Simulation summary

* atomic Al adlayer on Ni(111), A = 0.85 nm²: RPBE//rev-vdW-DF2 (remark: not checked against measurements; lies above a mixture of thinner and denser layers in rev-vdW-DF2) mean formation energy per adsorbate (4.7 per nm², against Al(s)) -0.53 eV, mean formation energy per adsorbate (7.1 per nm², against Al(s)) -0.62 eV
* the gas-phase dissociative electron attachment e⁻ + YS → Y + S⁻: r2SCAN-D4//ωB97X-D3(BJ) (remark: not checked against measurements; an atom's spin-orbit lowering may be too small) thermochemical threshold energy at 0 K 3.44 eV
* amorphous InGaZnO4 of low density (4.75 g/cm³), Ga atom (bonded to 4 O at 1.81 to 1.90 Å), defect-free, quenched sample 2: HSE06 on r2SCAN geometries (remark: such values missed their lab check; a learned potential made the glass) quadrupole coupling C_Q of ⁷¹Ga 17.0 MHz
* m-Hf0.5Zr0.5O2 (space group P21/c) with uncompensated oxygen vacancies at 3.12% of oxygen sites, coherent with the (111) plane of the polar phase at +2% biaxial strain, in its own most stable orientation, one SQS supercell (Hf16Zr16O62): PBEsol (remark: not checked against measurements) mean static permittivity (at fixed strain) 21.0, static permittivity normal to the film (at fixed strain, with its long axis at about 55° to the film's normal, its twofold axis at about 55° to the film's normal and the normal within its obtuse angle) 21.6, mean optical permittivity 5.83, lowest principal static permittivity (at fixed strain) 17.9, middle principal static permittivity (at fixed strain) 22.0, highest principal static permittivity (at fixed strain) 23.0
* clean Si(001)-2×1, reaction Si3H8(g) → SiH(SiH3)2* + H* (dissociative adsorption; SiH(SiH3)2 goes to the Ge atom and H to the Si atom) at neighbouring atoms of two dimers in one row (bare Si and bare Ge), 2.36 nm² cell: r2SCAN+rVV10 zero-point correction to the activation barrier (from the adsorbed state) -0.05 eV, zero-point correction to the transition-state energy (relative to the separated reactants) -0.04 eV, zero-point correction to the adsorption energy before reaction 0.00 eV
* Ru(0001), with a full layer of H in fcc hollows, O atom (bonded to 3 Ru of the surface; accepting an H bond from O) of reacted O3 (split into H2O2 (with H2 from the slab, on Ru) and O (on Ru)), coverage 0.99 per nm²: r2SCAN+rVV10 (remark: other products may be lower) shortest bond length O-Ru (to the surface) 2.03 Å, longest bond length O-Ru (to the surface) 2.05 Å, hydrogen-bond length from H to its acceptor (accepted from O) 1.70 Å, height above the adsorbate-free surface's top heavy atom 1.4 Å
* Si(100)-(2×1), with one Cl on each dimer atom, etch step (*Si)2(*SiCl)SiCl + CF2(g) → (*Si)(*SiCl)SiCl-CF2-*Si (CF2 inserting into the Si-Si back bond), 1.18 nm² cell: r2SCAN+rVV10 Si-C distance at the transition state (a bond that the reaction forms, shorter of two) 1.93 Å, Si-C distance at the transition state (a bond that the reaction forms, longer of two) 2.60 Å, Si-Si distance at the transition state (a bond that the reaction breaks) 2.58 Å
* W adatom on Si-terminated W5Si3-type W5Si3(100), ideal surface with the energetically preferred termination: RPBE (remark: the same calculation in r2SCAN missed its lab check on pure metals' adatoms; may include the magnetism of the slab's underside; uses lower magnetic states in which it wasn't relaxed) migration barrier (along [001]) 1.53 eV, activation energy of diffusion, formation plus migration (along [001], stoichiometric crystal at 300 °C) 2.14 eV
* gaseous SnMe3(NSi2H6), name: (disilylamido)trimethyltin: ωB97M-V//ωB97X-D3(BJ) (remark: the ion is at best metastable) Sn 5p share of the extra electron's orbital in the relaxed anion 37 %, Sn 5s share of the extra electron's orbital in the relaxed anion 19 %, C 2p share of the extra electron's orbital in the relaxed anion 14 %, N 2p share of the extra electron's orbital in the relaxed anion 9 %, H 1s share of the extra electron's orbital in the relaxed anion 5 %, share of the extra electron's orbital in the relaxed anion that lies outside the free atoms' occupied shells 5 %
* gas-phase dissociative electron attachment e⁻ + ZnEt(CF3) → ZnEt + CF3⁻: B2GP-PLYP-D3(BJ)//ωB97X-D3(BJ) (remark: not checked against measurements) thermochemical threshold energy at 0 K 1.43 eV
* amorphous SiO2 with 4.1 OH per nm², band of the torsion of OH bonded to Si (mixed with the motion of the slab's own bonds; one mode per cell) at the reacting site after the step O-H* + SiMe3Cl → O-SiMe3* + HCl, 1.5 nm² cell: PBEsol (remark: not checked against measurements; one small patch, and a learned potential made the glass; the product may have lower forms; less sure, as it couples to atoms that were held; rough, from few k-points) infrared intensity (per cell, summed over both in-plane directions) 300 km/mol
* electron-impact cracking of ClOF gas to ClF⁺ + O + 2e⁻: r2SCAN-D4//ωB97X-D3(BJ) (remark: not checked against measurements) thermochemical threshold energy at 0 K 14.44 eV
* gold [Fm-3m, #225], suspended (110)-oriented film, 3.06 nm in thickness,, at 300 K, for charge transport in the [001] direction in a slab of 21 atomic planes: r2SCAN (remark: not checked against measurements) ballistic conductance per width 29.6 G₀/nm, ballistic conductance per cross-sectional area 0.747 ×10¹⁵ S/m², ratio to the bulk's ballistic conductance per area 0.862, ratio to the bulk's conductivity (at the same constant relaxation time) 0.747
* amorphous Si3N4 with 4.3×10¹⁴ cm⁻² NH2 and 4.3×10¹⁴ cm⁻² NH, reaction N-H* + MoCl5 → N-MoCl4* + HCl at a full inhibitor layer of 1,2,4-triazole (bound by triazole + NH2* → C2H2N3* + NH3; 3.4 per nm²), less one molecule per cell,, supercell area of 1.16 nm²: rev-vdW-DF2//r2SCAN+rVV10 (remark: not checked against measurements; an unconfirmed saddle; its edge-sharing tetrahedra may be unusually reactive; one patch of a glass that a learned potential made; the slab has a lower form) transition-state energy (relative to the separated reactants) 0.07 eV, activation barrier (from the adsorbed state) 1.54 eV, shift of the transition-state energy by the inhibitor (inhibited less uninhibited surface, each at its best site) 0.91 eV
* hydroxylated m-ZrO2(-111) surface (4.5 bridging OH/nm²), reaction [C2H3O2]* + MoCl5 → Cl* + [C2H3O2]MoCl4* at a full inhibitor layer of acetic acid (bound by AcOH + OH* → C2H3O2* + H2O; 4.5 per nm²), supercell area of 1.33 nm²: r2SCAN+rVV10 (remark: not checked against measurements; in the adsorbed product the ligand only bridges to the surface; other bonds change too) reaction energy (from the separated reactants to the adsorbed products) -0.98 eV
* pyridine adsorbate on a bare Cu(111) slab, not dissociated, surface concentration 1.14E14 cm-2: rev-vdW-DF2 (remark: the same calculation in r2SCAN+rVV10 missed its lab check) adsorption energy (negative if bound) -0.80 eV
* ZB indium arsenide, iron on the indium site, defect conc. 1E20/cm³, zero charge, 5 unpaired e⁻: HSE06 (partly with r2SCAN force constants) + T-matrix and Boltzmann transport (remark: the same calculation in r2SCAN missed its lab check; leaves out scattering by the defect's spin or reorientation) mean phonon-defect scattering rate (0.5 THz) 0.056 ns⁻¹, mean phonon-defect scattering rate (1 THz) 1.3 ns⁻¹, mean phonon-defect scattering rate (1.5 THz) 11 ns⁻¹, mean phonon-defect scattering rate (2 THz) 55 ns⁻¹
* the reaction (CH3)3CN* → CH3C(CH2)(CH3)N* + H* on Mo(111): r2SCAN+rVV10//rev-vdW-DF2 (remark: not checked against measurements) reaction energy (each species adsorbed separately) -0.28 eV
* monoclinic hafnium oxide, nitrogen on the oxygen site, substitutional on Wyckoff letter e (multiplicity 4), CN(Hf) = 3, CN(O) = 1, overall mean neighbour distance 2.19 Å: r2SCAN with HSE06 band edges (remark: a charge may not be stable; the host's gap may be too narrow; this method missed its lab check) transition level above valence band (+3/+2) 1.18 eV, transition level below conduction band (+3/+2) 4.51 eV
* otherwise H-terminated Ge(110), reaction SiH2I2(g) → SiH2I* + I* (dissociative adsorption) at two bonded surface atoms (bare Ge and bare Ge), surface supercell of 1.36 nm²: r2SCAN+rVV10 length of the new Si-Ge bond in the product 2.40 Å, length of the new I-Ge bond in the product 2.58 Å
* outward diffusion of N at the Si-terminated MnP-type RhSi(011) surface, axes b < a < c, 1.3 N atoms/nm², from its most stable site up to 2.15 Å deep to that on the surface: rev-vdW-DF2 (remark: not checked against measurements) overall barrier (without zero-point energy) 0.53 eV, zero-point correction to the barrier -0.03 eV, rate prefactor (300 °C) 9.4e+12 s⁻¹
* gas-phase dissociation SeCl(OiPr) → SeCl + OiPr: CCSD(T)//ωB97X-D3(BJ) (remark: not checked against measurements) bond dissociation energy at 0 K 2.50 eV
* OH⁻-induced rupture of the Si–Cl bond of SiCl3-Cl in aqueous media, associative pathway, 3 additional explicit waters, etchant concentration 1 mol/L: ωB97M-V/C-PCM//B3LYP-D4 (remark: this method missed its lab check) Gibbs energy barrier at 25 °C (largest rise from the reactants or any minimum reached first) 48.8 kJ/mol, log10 of the Eyring rate per bond in s⁻¹ (25 °C, 1 mol/L of etchant) 4.2
* the gas-phase reaction InCl2(OtBu) → InCl2(OH) + Me2C=CH2: ωB97M(2)//PBE0-D3(BJ) (remark: not checked against measurements) reaction enthalpy at 298 K 67.7 kJ/mol
* dissociation of adsorbed Al(CH3)2Cl2 into Al(CH3)2Cl* and Cl* on Al-terminated RuAl(100): harmonic transition-state theory on optB88-vdW//rev-vdW-DF2 (remark: the same calculation in rev-vdW-DF2 missed its lab check on barriers) log10 of the forward rate constant in s⁻¹ (200 °C) 13.0, log10 of the forward rate constant in s⁻¹ (300 °C) 13.1, log10 of the forward rate constant in s⁻¹ (400 °C) 13.1, log10 of the backward rate constant in s⁻¹ (300 °C, per site at unit coverages) 10.1
* fluorinated α-Al2O3 (0001) surface with an F coverage of 15.3 nm⁻², reaction Al* + F* + Zn(C2H5)2(g) → Al(C2H5)* + ZnF(C2H5)(g) at a top Al atom (originally bonded to 3 O and 3 F), cell area 1.37 nm²: ωB97M-V//r2SCAN+rVV10 (remark: not checked against measurements) reaction energy of the ligand's uptake 1.88 eV
* Co(0001) with its terrace covered by 7.1 Cl per nm², etch step *CoCl + *Cl → CoCl2(g) (the Co is an adatom, and takes Cl from the terrace), cell area 0.84 nm²: RPBE//r2SCAN+rVV10 (remark: not checked against measurements) activation barrier 0.10 eV
* aqueous half-reaction [Ce(C3H3O4)(OH)(H2O)6]²⁺ + H2O + e⁻ ⇌ [Ce(C3H2O4)(H2O)8]⁺, ligand, in any protonation state: malonate: ωB97M-V/C-PCM//B3LYP-D4 with no outer waters and a literature proton hydration energy (remark: the same calculation in ωB97M-V/SMD missed its lab check) standard reduction potential vs SHE 2.08 V
* bare MgO(100), surface O atom (bonded to 4 Mg, and to Zr of the adsorbate; 0.4 Å above the adsorbate-free surface's top heavy atom) beside intact adsorbed Zr(NEtMe)4, coverage 0.71 per nm²: r2SCAN on r2SCAN+rVV10 geometries Bader charge of O (ground state) -1.62 e, Bader charge of O (with the core hole, counting its charge) -0.95 e
* Ti [P63/mmc], W migration by the vacancy mechanism, on Ti's site, paired with a vacancy of Ti: PBEsol on r2SCAN geometries (remark: the same calculation in r2SCAN missed its lab check on differences between solutes; a lower path may be missing) activation energy of diffusion with equilibrium vacancies 2.65 eV, activation energy of diffusion at a fixed vacancy concentration 0.44 eV
* clean TiN(100), reaction [C4H9S]* + MoOF4 → F* + [C4H9S]MoOF3* at a full inhibitor layer of butanethiol (bound by BuSH → C4H9S* + ½ H2; 5.6 per nm²), supercell area of 1.78 nm²: optB88-vdW//r2SCAN+rVV10 (remark: not checked against measurements; from a constrained structure, not a true saddle; the reference layer relaxed to a lower form; the top may be a constrained point on the way into the layer) transition-state energy (relative to the separated reactants) 0.59 eV
* tetragonal P42/nmc ZrO2 with Si and Ce substituting 6.25% and 6.25% of the cations, respectively, zero stress, one Zr28Si2Ce2O64 special quasirandom structure (SQS): PBEsol (remark: the same calculation in r2SCAN+rVV10 missed its lab check; the cell is held, and may deform if free) mean static permittivity (at fixed strain) 34.5, lowest principal static permittivity (at fixed strain) 33.0, middle principal static permittivity (at fixed strain) 33.0, highest principal static permittivity (at fixed strain) 37.4